DFT results

compound & symmetry & case & theory & remark & result \\
\hline
TiSi2 & Cmcm & I migration by the interstitial mechanism, at rest I takes a site of Si and pushes that atom out & RPBE on rescaled r2SCAN geometries & not checked against measurements; the lowest interstitial has a host atom off its site, which may take a high barrier to reach; the small cell strains the interstitial, raising its energy; the small cell strains the saddle, raising its energy; a lower path may have been missed; reaching this path from the most stable site may cost more & classical (010) in-plane migration barrier (no ZPE) 2.11 eV; ZPE-corrected (010) in-plane migration barrier (ZPE from r2SCAN) 2.10 eV \\
orthorhombic dimolybdenum carbide & Pbcn, no. 60 & Cl_i diffusion & r2SCAN+rVV10 on rescaled r2SCAN geometries & not checked against measurements; the lowest interstitial has a host atom off its site, which may take a high barrier to reach; in the undisturbed crystal it would dissolve less, bind to vacancies more strongly and perhaps move faster; the small cell strains the saddle, raising its energy; reaching this path from the most stable site may cost more & classical (010) in-plane migration barrier (no ZPE) 2.25 eV; ZPE-corrected (010) in-plane migration barrier (ZPE from r2SCAN) 2.23 eV \\
orthorhombic zirconium disilicide & Cmcm, no. 63 & Cl_i diffusion, in its equilibrium configuration Cl kicks out a host Si atom and occupies its site & DFT (r2SCAN) & not checked against measurements; reaching this path from the most stable site may cost more & classical (010) in-plane migration barrier (no ZPE) 1.23 eV; migration energy Em within the (010) plane including zero-point energy 1.22 eV \\